DFT results

| Formula | Case | Theory | Remark | Integrated IR absorption intensity per cell, polarised along the surface normal [km/mol] |
|---|---|---|---|---|
| alpha-cristobalite SiO₂ (101) surface carrying 4.9 × 10¹⁴ single silanols/cm² | band of the O-H stretch of OH bonded to Si (the higher in wavenumber of 2 such; one mode per cell) at the reacting site after the step O-HfCl3* + Me2NNH2 → O-HfCl2(NHNMe2)* + HCl (earlier: HfCl4 binds at O-H and loses Cl as HCl), cell area 1.6 nm² | GGA-PBEsol | not checked against measurements; the product may have lower forms | 35 |